DFT results

ferroelectric orthorhombic hafnium(IV) oxide, tantalum replacing hafnium (TaHf), total magnetic moment 0 μB for q = +1 and 1 μB for q = 0 by DD-r2SCAN (remark: such values missed their lab check) → ΔE_rel at q = +1, initial geometry q = 0 0.98 eV, mean number of phonons emitted (Huang–Rhys factor) on relaxing in charge state +1 from the charge 0 geometry 18, ħΩ (charge +1, +1/0 configuration coordinate) 49 meV, ΔE_rel at q = 0, initial geometry q = +1 0.95 eV, mean number of phonons emitted (Huang–Rhys factor) on relaxing in charge state 0 from the charge +1 geometry 18, ħΩ (charge 0, +1/0 configuration coordinate) 46 meV
HfF4 in the amorphous phase, reaction Hf* + F* + Ga(NMe2)3(g) → Hf(NMe2)* + GaF(NMe2)2(g) at a top Hf atom (originally bonded to 6 F), 1.39 nm^2 surface supercell by r2SCAN+rVV10 (remark: not checked against measurements; one site of one small amorphous model) → ΔE_uptake of the ligand 0.04 eV
perovskite SrTiO3 with 1 Y for Ti and 1 Ta for Ti in 4 formula units, lowest arrangement found, stress-free, space group P1, pseudocubic axes a ≤ b ≤ c by DFT-LDA (remark: the same calculation in PBEsol on the r2SCAN+rVV10 structure missed its lab check) → optical relative permittivity parallel to a 5.13, ε_∞ along b 5.00, cc component of the high-frequency dielectric tensor ε_∞ 5.01
clean Ru(0001), reaction Hf(OtBu)4 → Hf(OtBu)3* + OtBu* (Hf(OtBu)4 = tetrakis(tert-butoxo)hafnium) at a full inhibitor layer of acetylacetone (enol) (bound by Hacac → C5H7O2* + ½ H2; 2.5 per nm²), less one molecule per cell,, simulation cell cross-section 1.57 nm² by optB88-vdW//r2SCAN+rVV10 (remark: not checked against measurements) → E(adsorbed products) − E(separated reactants) -0.69 eV
a single W adatom on Ta(110) by transition-state theory on PBEsol with r2SCAN+rVV10's prefactor (remark: the same calculation in r2SCAN+rVV10 missed its lab check on barriers) → hopping rate per path in the easiest direction at 25 °C 0.12 s⁻¹, hopping rate per path in the easiest direction at 100 °C 54 s⁻¹, hopping rate per path in the easiest direction at 250 °C 60000 s⁻¹, hopping rate per path in the easiest direction at 400 °C 2.9e+06 s⁻¹
α-cristobalite SiO2(101) terminated by 4.9 non-geminal single silanol groups per nm², reaction O-AlMe2* + H2O + H2O → O-AlMe(OH)* + CH4 + H2O (co-reactant's ligand exchange; following O-H* + AlMe3 → O-AlMe2* + CH4; the grafted Al is bonded to one O and one OH of the surface), periodic surface cell, 1.63 nm² by transition-state theory on rev-vdW-DF2//r2SCAN+rVV10 (remark: r2SCAN+rVV10 missed its lab check on barriers; other bonds change too) → log₁₀ of the first-order rate constant for reaction from the adsorbed state, in s⁻¹, at 100 °C 6.0, log₁₀ of the first-order rate constant for reaction from the adsorbed state, in s⁻¹, at 200 °C 7.5, log₁₀ of the first-order rate constant for reaction from the adsorbed state, in s⁻¹, at 300 °C 8.4, log₁₀ of the first-order rate constant for reaction from the adsorbed state, in s⁻¹, at 400 °C 9.1
gas-phase dissociation Ru(allyl)Cl(CO)2 → RuCl(CO)2 + allyl by B2GP-PLYP-D3(BJ)//ωB97X-D3(BJ) (remark: not checked against measurements) → ΔE_diss(0 K) 2.52 eV
L12 Pt3Y (Pm-3m), r2SCAN-optimized geometry by r2SCAN + Boltzmann transport with a constant mean free path (remark: this method missed its lab check) → apparent carrier conc. n_Hall at 295 K (from magnitude of avg. R_H) 2.05 ×10²² cm⁻³, μ_H(295 K) per nm of mean free path 2.81 cm² V⁻¹ s⁻¹
reaction Ir(MeCp)(cod)* → Ir(cyclo[C(CH2)CHCHCHCH])(cod)* + H* on Ir(111), cod: 1,5-cyclooctadiene by RPBE//rev-vdW-DF2 → E_TS − E(gas-phase reactant) 1.05 eV
H-covered 4H-SiC(000-1) with bilayer steps, apart from the reacting sites, reaction GeH4(g) → GeH3* + H* (dissociative adsorption) at two neighbouring atoms of a step's edge (bare Si and bare Si), periodic surface cell, 2.62 nm² by r2SCAN+rVV10 (remark: a structure isn't fully relaxed; its electronic state is in doubt) → ΔZPE‡ (transition state minus adsorbed state) -0.04 eV, zero-point vibrational contribution to the energy of the activated complex, relative to the separated reactants -0.01 eV, ZPE contribution to the adsorption energy of the precursor state before reaction 0.03 eV, zero-point correction to ΔE_rxn, from the separated reactants to the product 0.09 eV
atomic C adsorbed on Ni/Si-terminated NiSi(111) precovered with 7.8 Si per nm², 1.16 nm² cell by r2SCAN+rVV10//rev-vdW-DF2 (remark: the same calculation in rev-vdW-DF2 missed its lab check on clean surfaces; the surface itself rearranges) → formation energy ΔE_f with respect to gaseous CH4 and H2 1.65 eV, ΔΔE_ads vs. clean surface (positive = weaker binding) -0.28 eV
the reaction Ru(CH3C(CH)C(CH2)CH3)(CO)3* → Ru(CO)3* + CH3C(CH)C(CH2)CH3* on Ru/Si-terminated CsCl-type RuSi(110) by harmonic transition-state theory on RPBE//rev-vdW-DF2 (remark: the barrier may be too low, as DFT didn't follow the whole path) → log10 k_fwd (s⁻¹) at 200 °C 10.5, log10 k_fwd (s⁻¹) at 300 °C 10.9, log10 k_fwd (s⁻¹) at 400 °C 11.2, log10(k_rev/s⁻¹) at 300 °C, per site at unit coverages 6.7
clean W(110), ordered monolayer of the alcohol C4H10O (R-OH → RO* + ½ H2, R = butyl), molecules packed at 4.72 per nm², 1 to a cell by rev-vdW-DF2 (remark: this kind of calculation missed its lab check; such changes were mostly too negative) → Φ_coated − Φ_uncoated -2.47 eV
Al3Ti (titanium trialuminide) (I4/mmm), unsupported (112) film with a thickness of 0.46 nm, made, D022 structure, 2 atomic layers by RPBE on rescaled r2SCAN geometries (remark: not checked against measurements) → excess energy with respect to bulk at 0 K 0.548 eV/atom, excess energy per unit nominal surface area at 0 K 1.25 J m-2
CH2N* dissociation into HCN* and H* on the Si-terminated C49-TiSi2(021) surface (a < c < b) by harmonic transition-state theory on RPBE//rev-vdW-DF2 → log10 k_fwd (s⁻¹) at 200 °C 4.6, log10 k_fwd (s⁻¹) at 300 °C 6.1, log10 k_fwd (s⁻¹) at 400 °C 7.1, log10(k_rev/s⁻¹) at 300 °C, per site at unit coverages 7.5
gaseous RuOBr2⁻, doublet, anion of: dibromooxoruthenium by PBE0-D3(BJ)//ωB97X-D3(BJ) → electronic energy of the quartet relative to the doublet 0.19 eV
vacancy–substitutional complex V_S–Co_W in a freestanding 2H-WS2 sheet by r2SCAN+rVV10 → thermodynamically stable charge state with the Fermi level at mid-gap 0.00 e
amorphous In-Ga oxide (In:Ga = 3:1), O atom (neighbours Ga at 1.86 Å (which has 4 O), In at 2.13 Å (5 O), In at 2.21 Å (5 O); 2.43 Å from the defect) at an O vacancy (charge +2; the missing O was bonded to 3 In and 1 Ga; nearest metals In at 2.2 Å, Ga at 2.3 Å, In at 2.3 Å, In at 2.8 Å and Ga at 3.1 Å) by LAK on r2SCAN geometries (remark: such values missed their lab check; a learned potential made the glass; the sign means little, as η is near 1) → electric quadrupole coupling constant C_Q of the O-17 nucleus -4.34 MHz, asymmetry parameter η of the electric field gradient tensor 0.91
8-formula-unit BaTiO3 perovskite supercell with 2 Zr substituted for Ti, Cm structure, one quasi-random supercell, no external stress, pseudo-cubic axes a, b, c from shortest to longest by DFT-LDA (remark: not checked against measurements) → lattice parameter a 3.986 Å, lattice parameter b 3.986 Å, unit-cell dimension c 4.059 Å, V_f.u. 64.48 Å³, average bond angle at anions shared by neighboring octahedra 173.4 degrees, largest departure of a unit-cell angle from 90° 0.1 degrees
SiH3(NEt2) adsorbed on bare Si(100), with buckled dimers (p(2×2)), coverage 0.85 per nm², reacted: split into SiH3 (on Si) and C4H10N (on Si), 1 Si-N bond opened by rev-vdW-DF2//r2SCAN+rVV10 (remark: the same calculation in r2SCAN+rVV10 missed its lab check; other products may be lower) → reaction energy for chemisorption from the gas, with reaction at the surface (negative = exothermic) -2.45 eV
a-Al2O3 between two TiN(001) contacts (5.2 extra O/nm²), Ti atom (bonded to 5 N at 2.05 to 2.16 Å; 2.2 Å from the defect's centre; 4.3 Å into the electrode from the electrode's outer plane) at an N vacancy (4.3 Å into the electrode from the electrode's outer plane) in a stack by r2SCAN ΔSCF (remark: atoms' shifts narrowly missed their lab check; one small model of the interface; the stack has a lower, rebuilt form) → Ti 2p core-level shift relative to the same atom in the defect-free structure -0.31 eV
c-Ge (Fd-3m) at a substitutional Te doping level of 2.0×10²⁰ cm⁻³ (atomic fraction 0.463%), regularly spaced neutral dopants, constrained to the pristine r2SCAN cell, no SO coupling, CBM assigned to the L point by r2SCAN meta-GGA (remark: not checked against measurements; its carriers are neither clearly free nor bound) → energy shift upon doping of the lowest majority-spin level of the split conduction band minimum -0.171 eV, lowest majority-spin CBM sublevel spectral weight 20 %, ΔE on doping (2nd-lowest sublevel of the split CB edge, majority spin) -0.022 eV, spectral weight of the second-lowest level into which the conduction band edge splits (majority spin) 75 %
tetragonal lead(II) titanate, indium replacing titanium (InTi) by HSE06 hybrid DFT (remark: this charge state isn't settled) → In–O nearest-neighbour bond length for charge +1 2.06 Å, displacement of In from the lattice site in charge state +1 0.10 Å, In–O nearest-neighbour bond length for charge -1 2.04 Å, displacement of In from the lattice site in charge state -1 0.08 Å
reaction Mo(N(CH3)2)3N* → Mo(N(CH3)2)2N* + N(CH3)2* on Mo/N-terminated β-Mo2N(001) by rev-vdW-DF2 (remark: this method puts whole depositions too far uphill) → surface reaction energy ΔE, each adsorbate in its own cell -0.21 eV
ordered inverse spinel dizinc stannate (P4_122), gold replacing zinc (AuZn), Wyckoff 4c, CN = 4 (O), d_avg = 1.99 Å by HSE06 hybrid DFT (remark: spin-orbit coupling matters here, and is left out; less sure for a partly filled d or f shell; the carriers may be the host's own; a charge may not be stable; the host's gap may be too narrow) → ε(1+/3+) − E_v 0.62 eV, E_c − ε(1+/3+) 2.71 eV
the gas-phase ion-pair formation e⁻ + SiCl2(NCO) → SiCl(NCO)⁺ + Cl⁻ + e⁻ by B2GP-PLYP-D3(BJ)//ωB97X-D3(BJ) (remark: not checked against measurements) → thermochemical threshold at 0 K 8.62 eV
Al(C2H5)2Cl on Al-terminated θ-CuAl2(001) by rev-vdW-DF2 → minimum Al-Al bond length between adsorbate and surface 2.82 Å, smallest bond length between Cl of the adsorbate and Al of the surface 2.38 Å, r(Al–C) within the adsorbate 2.00 Å, length of the C–C bond in the adsorbed state 1.53 Å, r(Al–Cl) within the adsorbate 2.33 Å
intermediate in the gas-phase formation of NbHI4 and Al(CH3)2I from NbI5 and AlH(CH3)2 via ligand exchange, on the singlet surface, new bonds made with the old ones still present by PBE0-D3(BJ)//ωB97X-D3(BJ) (remark: not checked against measurements) → H − H(separated reactants) at 298 K -143.9 kJ mol⁻¹
Sc-substituted polar orthorhombic ZrO2 with Sc on 18.8% of cation sites and 4.69% of the O sites vacant to compensate it, no applied stress, random alloy modelled by one Zr26Sc6O61 SQS, single-domain, axis convention: 1 the longest axis, 3 parallel to P on the fluorite-referenced branch by HSE06 hybrid DFT (remark: not checked against measurements; the polar phase is strongly distorted; a more distorted form of the stress-free polar phase is lower; functionals disagree widely) → piezoelectric strain coefficient d33 1.3 pm/V, d33,f piezo coefficient of a clamped thin film (c-axis direction) 1.30 pm/V
gas-phase reaction SiI3OCH3 → SiHI3 + HCHO by r2SCAN+rVV10//PBE0-D3(BJ) (remark: the same calculation in ωB97M-V missed its lab check on main-group barriers) → activation enthalpy at 298 K (one step) 308.0 kJ mol⁻¹
the gas-phase addition MoO2Br2 + HCHO → Mo(HCOO)(OH)Br2 by transition-state theory with Eckart tunneling on CCSD(T)//ωB97X-D3(BJ) (remark: not checked against measurements; needs a change of spin, so may be far slower; may be far slower at low pressure; its basis overbinds saddles with such heavy atoms, so the barrier is probably too low) → singlet-channel log₁₀[k_∞(100 °C)/(cm³ molecule⁻¹ s⁻¹)] -42.7, singlet-channel log₁₀[k_∞(200 °C)/(cm³ molecule⁻¹ s⁻¹)] -37.4, singlet-channel log₁₀[k_∞(300 °C)/(cm³ molecule⁻¹ s⁻¹)] -33.7, singlet-channel log₁₀[k_∞(400 °C)/(cm³ molecule⁻¹ s⁻¹)] -31.0
the aqueous cleavage of the Si-N bond of Si(OH)3-N(CH3)2 (a cluster model of SiCN) by water (helped by H3PO4), 3 further explicit waters, etchant at 1 mol/L, associative path by ωB97M-V/SMD//B3LYP-D4 (remark: this method missed its lab check) → electronic energy of the pre-reaction complex with respect to the separated reactants -98.1 kJ mol⁻¹, electronic energy ΔE of the first TS (formation of the silicon-oxygen bond) with the isolated reactants as zero -91.3 kJ mol⁻¹, first-intermediate (adduct) electronic energy relative to the free reactants -96.7 kJ mol⁻¹, TS2 electronic energy (H transfer, vs. free reactants) -90.4 kJ mol⁻¹, electronic energy of the second reaction intermediate (adduct) measured from the reactants at infinite separation -100.0 kJ mol⁻¹, ΔE_el(TS3, Si–N cleavage + H transfer) vs. separated reactants -78.1 kJ mol⁻¹